Simulation summary

According to PBE0-D3(BJ)//ωB97X-D3(BJ), the gas-phase ion-pair formation e⁻ + Cu(acac)(CNMe) → Cu(CNMe)⁺ + acac⁻ + e⁻ (CNMe: methyl isocyanide, acac: acetylacetonato) (remark: not checked against measurements) has a thermochemical onset at 0 K of 7.17 eV. At the B2GP-PLYP-D3(BJ)//ωB97X-D3(BJ) level, the gas-phase dissociative electron attachment e⁻ + CHFCl2 → CHCl2 + F⁻ (remark: not checked against measurements) shows a thermochemical onset at 0 K of 1.17 eV. According to CCSD(T)//ωB97X-D3(BJ), the gas-phase dissociative ionization e⁻ + Zn(tBu) → Zn + tBu⁺ + 2 e⁻ (remark: not checked against measurements) has a thermochemical onset at 0 K of 7.24 eV. At the PBE0-D3(BJ)//ωB97X-D3(BJ) level, the loss of F⁻ from W(CF3)F5 on gas-phase electron attachment to leave neutral W(CF3)F4 (remark: not checked against measurements) shows a thermochemical onset at 0 K of 1.11 eV. At the PBE0-D3(BJ)//ωB97X-D3(BJ) level, the gas-phase dissociative ionization e⁻ + Zr(OMe)4(CO) → Zr(OMe)3(CO)⁺ + OCH3 + 2 e⁻ (remark: not checked against measurements) shows a thermochemical onset at 0 K of 9.66 eV. At the r²SCAN-D4//ωB97X-D3(BJ) level, dissociative electron ionisation of an isolated RhFCl molecule giving neutral RhCl, F⁺ and 2 outgoing electrons (remark: not checked against measurements) shows a thermochemical onset at 0 K of 21.75 eV. According to ωB97M-V//ωB97X-D3(BJ), the gas-phase dissociative electron attachment e⁻ + ZrEtCl → ZrCl + C2H5⁻ (remark: not checked against measurements; a ground state's spin is unsure) has a thermochemical onset at 0 K of 3.21 eV. According to PBE0-D3(BJ)//ωB97X-D3(BJ), the gas-phase dissociative electron attachment e⁻ + B2(OH)4 → HOB(OH)B(O)OH⁻ + H (parent molecule: tetrahydroxydiboron) (remark: not checked against measurements) has a thermochemical onset at 0 K of 1.59 eV. According to ωB97M-V//ωB97X-D3(BJ), the gas-phase ion-pair formation e⁻ + AlH2(SH) → AlH2⁺ + SH⁻ + e⁻ (remark: not checked against measurements) has a thermochemical onset at 0 K of 8.88 eV. At the PBE0-D3(BJ)//ωB97X-D3(BJ) level, the gas-phase ion-pair formation e⁻ + RhF(OH) → RhF⁺ + OH⁻ + e⁻ (remark: not checked against measurements) shows a thermochemical onset at 0 K of 10.91 eV. At the CCSD(T)//ωB97X-D3(BJ) level, ReF3⁺ formation from gas-phase ReF4 (e⁻ + ReF4 → ReF3⁺ + F + 2e⁻) (remark: not checked against measurements) shows a thermochemical onset at 0 K of 13.56 eV. At the r²SCAN-D4//ωB97X-D3(BJ) level, dissociative electron ionisation of an isolated WBr5 molecule giving neutral WBr4, Br⁺ and 2 outgoing electrons (remark: not checked against measurements) shows a thermochemical onset at 0 K of 14.00 eV. At the ωB97M-V//ωB97X-D3(BJ) level, the gas-phase dissociative ionization e⁻ + ZnEt(iBu) → Zn(iBu) + C2H5⁺ + 2 e⁻ (remark: not checked against measurements) shows a thermochemical onset at 0 K of 10.84 eV. According to ωB97M-V//ωB97X-D3(BJ), the gas-phase dissociative electron attachment e⁻ + InH2(OSiMe3) → InH(OSiMe3) + H⁻ (remark: not checked against measurements) has a thermochemical onset at 0 K of 2.20 eV. At the PBE0-D3(BJ)//ωB97X-D3(BJ) level, the gas-phase dissociative electron attachment e⁻ + CuCl(CNMe) → Cu(CNMe)⁻ (as loosely held pieces) + Cl (CNMe: methyl isocyanide) (remark: not checked against measurements) shows a thermochemical onset at 0 K of 4.38 eV. At the CCSD(T)//ωB97X-D3(BJ) level, the gas-phase ion-pair formation e⁻ + AsH2(NMe2) → AsH(NMe2)⁺ + H⁻ + e⁻ (remark: not checked against measurements) shows a thermochemical onset at 0 K of 8.82 eV.